DFT results

1. AlNi (Pm3̄m), K in solid solution, chemical-potential range limited by precipitation of the pure elements or by vacancies forming spontaneously, without other compounds as competing phases: PBEsol on r²SCAN geometries (remark: the same calculation in r2SCAN missed its lab check) equilibrium activation energy Q for diffusion via Al vacancies in the Ni-rich limit, measured from its lowest-energy site 2.46 eV, equilibrium activation energy Q for diffusion via Al vacancies in the Al-rich limit, measured from its lowest-energy site 3.89 eV